Computed values

Formula & Symmetry & Theory & Result \\
\hline
intermetallic LaPd7Zn5 & Imm2 & r2SCAN meta-GGA & interband ε2 at 3 eV 13; interband ε2 at 5 eV 5.9 \\
intermetallic SrCaPtAu & Amm2 & r2SCAN meta-GGA & interband ε2 at 3 eV 10; interband ε2 at 5 eV 4.7 \\
intermetallic Ti4Ag3 & I4/mmm & r2SCAN meta-GGA & interband ε2 at 0.5 eV 46; interband ε2 at 0.75 eV 35; interband ε2 at 1 eV 28; interband ε2 at 1.25 eV 33; interband ε2 at 1.5 eV 32; interband ε2 at 2 eV 28 \\
intermetallic MnCo2Zn & P4/mmm & r2SCAN meta-GGA & interband ε2 at 0.5 eV 78; interband ε2 at 0.75 eV 44; interband ε2 at 1 eV 30; interband ε2 at 1.25 eV 24; interband ε2 at 1.5 eV 22; interband ε2 at 2 eV 21 \\
intermetallic ScRhPtSn & F-43m & r2SCAN meta-GGA & interband ε2 at 0.5 eV 25; interband ε2 at 0.75 eV 19; interband ε2 at 1 eV 23; interband ε2 at 1.25 eV 20; interband ε2 at 1.5 eV 13; interband ε2 at 2 eV 10 \\
intermetallic Sc4PdAgZn2 & R-3m & r2SCAN meta-GGA & interband ε2 at 0.5 eV 52; interband ε2 at 0.75 eV 16; interband ε2 at 1 eV 8.0; interband ε2 at 1.25 eV 8.3; interband ε2 at 1.5 eV 9.9; interband ε2 at 2 eV 8.1 \\
Ti5Sn3P (titanium tin phosphide) & P63/mcm & r2SCAN meta-GGA & interband ε2 at 3 eV 14; interband ε2 at 5 eV 12 \\
HgGeS & Pmmn & r2SCAN+rVV10 & interband ε2 at 3 eV 15; interband ε2 at 5 eV 8.1 \\
intermetallic BaPd4Ga6 & P-6m2 & r2SCAN meta-GGA & interband ε2 at 3 eV 9.2; interband ε2 at 5 eV 6.2 \\
Rh6LaGe3Sb & P-6m2 & r2SCAN meta-GGA & interband ε2 at 0.5 eV 24; interband ε2 at 0.75 eV 44; interband ε2 at 1 eV 24; interband ε2 at 1.25 eV 28; interband ε2 at 1.5 eV 30; interband ε2 at 2 eV 20 \\
LaRu4B4 (lanthanum ruthenium boride) & P42/n & r2SCAN meta-GGA & interband ε2 at 0.5 eV 28; interband ε2 at 0.75 eV 21; interband ε2 at 1 eV 30; interband ε2 at 1.25 eV 28; interband ε2 at 1.5 eV 22; interband ε2 at 2 eV 24 \\
intermetallic Hf6TaSn & Pm-3 & r2SCAN meta-GGA & interband ε2 at 0.5 eV 90; interband ε2 at 0.75 eV 66; interband ε2 at 1 eV 33; interband ε2 at 1.25 eV 36; interband ε2 at 1.5 eV 39; interband ε2 at 2 eV 19 \\
EuMnNH2 & P4/mmm & r2SCAN meta-GGA & interband ε2 at 3 eV 8.5; interband ε2 at 5 eV 3.7 \\
intermetallic HfPdZn2 & F-43m & r2SCAN meta-GGA & interband ε2 at 3 eV 10; interband ε2 at 5 eV 13 \\
intermetallic LaCu2Sn & P63/mmc & r2SCAN meta-GGA & interband ε2 at 3 eV 12; interband ε2 at 5 eV 7.6 \\
intermetallic Cu2Au7Al2 & C2/m & r2SCAN meta-GGA & interband ε2 at 3 eV 8.3; interband ε2 at 5 eV 5.0 \\
intermetallic MgIn5 & C2/m & r2SCAN meta-GGA & interband ε2 at 3 eV 4.0; interband ε2 at 5 eV 0.83 \\
La5Mg & P4/mmm & r2SCAN meta-GGA & interband ε2 at 3 eV 8.4; interband ε2 at 5 eV 2.8 \\
intermetallic NbRh3Al2 & P4/mmm & r2SCAN meta-GGA & interband ε2 at 3 eV 16; interband ε2 at 5 eV 8.7 \\
intermetallic FeNi2 & Cmcm & r2SCAN meta-GGA & interband ε2 at 0.5 eV 31; interband ε2 at 0.75 eV 31; interband ε2 at 1 eV 25; interband ε2 at 1.25 eV 22; interband ε2 at 1.5 eV 28; interband ε2 at 2 eV 29 \\
intermetallic LaNi3Pd2 & P6/mmm & r2SCAN meta-GGA & interband ε2 at 3 eV 12; interband ε2 at 5 eV 6.5 \\
intermetallic MgTa4Rh5 & P4/mmm & r2SCAN meta-GGA & interband ε2 at 0.5 eV 63; interband ε2 at 0.75 eV 30; interband ε2 at 1 eV 23; interband ε2 at 1.25 eV 20; interband ε2 at 1.5 eV 20; interband ε2 at 2 eV 26 \\
intermetallic CuZn8 & I4/mmm & r2SCAN meta-GGA & interband ε2 at 0.5 eV 22; interband ε2 at 0.75 eV 58; interband ε2 at 1 eV 65; interband ε2 at 1.25 eV 45; interband ε2 at 1.5 eV 24; interband ε2 at 2 eV 10 \\
Mg2FeO4 (magnesium iron oxide) & Fd-3m & r2SCAN+U & interband ε2 at 0.5 eV 13; interband ε2 at 0.75 eV 10; interband ε2 at 1 eV 8.2; interband ε2 at 1.25 eV 4.7; interband ε2 at 1.5 eV 1.8; interband ε2 at 2 eV 0.14 \\